{"formula": "delta-AuSn", "sg": "P63/mmc", "xc": "RPBE", "remark": "not checked against measurements", "spin-summed Fermi surface area [Å⁻²]": 26.5, "v_F (Fermi-surface average) [×10⁵ m/s]": 11.7, "N(E_F) [states/(eV atom)]": 0.358}
{"formula": "Ge(100)-(2×1):H with one H per dimer atom", "case": "etch step (*Ge)2(*GeH)GeH + HBr(g) → (*Ge)2(*GeH)GeBr + H2(g) (HBr replacing H), 1.28 nm² cell", "xc": "RPBE//r2SCAN+rVV10", "remark": "not checked against measurements", "E_ads of the reactant (negative if bound) [eV]": 0.18, "overall reaction energy (isolated reactants to isolated products) [eV]": -0.72, "final-state energy relative to the separated reactants (products still adsorbed) [eV]": -0.59, "desorption energy of the gas-phase product [eV]": -0.13}
{"formula": "the gas-phase dissociation GeMe2Br2⁺ → GeMeBr2⁺ + CH3", "xc": "ωB97M-V//ωB97X-D3(BJ)", "remark": "not checked against measurements", "energy change on dissociation at 0 K [eV]": 1.25}
{"formula": "reaction Ni(NO)* → Ni* + NO* on Si-terminated NiSi2(111)", "xc": "harmonic transition-state theory on r2SCAN+rVV10//rev-vdW-DF2", "remark": "the same calculation in rev-vdW-DF2 missed its lab check on barriers; the surface itself rearranges; a lower minimum than the products' lies just after the saddle", "log10 k_b (s⁻¹ per site, unit coverages) at 300 °C": 7.0}
{"formula": "alpha-quartz silica", "sg": "P3221", "case": "As atom occupying a Si lattice site complexed with a F atom occupying an O lattice site (As_Si–F_O), charge 0, atom: F with 1 Si at 1.58 Å, part of the defect", "xc": "PBEsol ΔSCF on r2SCAN geometries", "remark": "such values missed their lab check, which had only other elements", "F 1s core-level shift with respect to F_O in the +1 charge state [eV]": -4.08}
{"formula": "O⁺ fragment ion production via e⁻ + RuOF2 → RuF2 + O⁺ + 2e⁻ in the gas phase", "xc": "ωB97M-V//ωB97X-D3(BJ)", "remark": "not checked against measurements", "thermochemical onset at 0 K [eV]": 17.78}
{"formula": "dissociative electron attachment to gas-phase MoCl(OH) yielding Mo(OH)⁻ + Cl", "xc": "r2SCAN-D4//ωB97X-D3(BJ)", "remark": "not checked against measurements", "thermochemical onset at 0 K [eV]": 3.75}
{"formula": "decomposition of adsorbed CH2NH2 to adsorbed CH2 and adsorbed NH2 on Al/Rh-terminated RhAl(110)", "xc": "r2SCAN+rVV10//rev-vdW-DF2", "remark": "the same calculation in rev-vdW-DF2 missed its lab check", "E_a from the adsorbed reactant [eV]": 1.20}
{"formula": "NiPRh", "sg": "P-62m", "case": "r2SCAN structure", "xc": "HSE06 + Boltzmann transport with a constant relaxation time", "remark": "the same calculation in r2SCAN missed its lab check on Hall coefficients for a constant mean free path; the mean Hall coefficient's sign depends on the scattering that is assumed", "ordinary R_H (B ∥ a, B → 0, 295 K) [×10⁻¹⁰ m³/C]": 1.39, "ordinary Hall resistivity per unit field ρ_H/B at 295 K for weak B along c (negative for electron-like conduction) [×10⁻¹⁰ m³/C]": -6.63, "ordinary R_H at 295 K (low-field limit, directional average, negative if electron-like) [×10⁻¹⁰ m³/C]": -1.28}
{"formula": "rutile TiO2", "sg": "P42/mnm", "case": "Ag on Ti's site, net spin 1 μB at charge -2 and 0 μB at charge -3", "xc": "HISS + one-dimensional multiphonon theory with HSE06 coupling", "remark": "depends on the cell's size; such values missed their lab check badly, and real capture can be far faster", "direct multiphonon electron capture cross-section at 300 K, charge state -2 [cm²]": 4.1e-17}
{"formula": "monoclinic ZrO2", "sg": "P21/c", "case": "F on O's site next to Ge on Zr's site, charge +1, on the O site with 3 Zr at 2.05 to 2.16 Å", "xc": "DFT-r2SCAN", "remark": "such values missed their lab check", "initial-state chemical shift of the O 1s binding energy with respect to the defect-free host, averaged over 2 atoms located 2.0 Å from the center of the defect [eV]": 0.53, "initial-state ΔBE(O 1s) vs. defect-free crystal (single atom at r = 2.2 Å from defect center) [eV]": 0.42, "initial-state ΔBE(O 1s) vs. defect-free crystal (single atom at r = 2.4 Å from defect center) [eV]": 0.49, "initial-state ΔBE(O 1s) vs. defect-free crystal (single atom at r = 2.5 Å from defect center) [eV]": -0.41, "initial-state ΔBE(O 1s) vs. defect-free crystal (single atom at r = 3.1 Å from defect center) [eV]": 0.65, "initial-state ΔBE(O 1s) vs. defect-free crystal (single atom at r = 3.3 Å from defect center) [eV]": 0.21}
{"formula": "beta-silicon nitride", "case": "Re atom occupying a Si lattice site (Re_Si), net spin 0 μB at charge -3 and 1 μB at charge -4", "xc": "DFT-HSE06", "remark": "one charge is never the lowest (negative U); an unsure charge correction", "(3−/4−) level relative to the valence band maximum [eV]": 5.34, "(3−/4−) level's depth below the conduction band minimum [eV]": 0.43}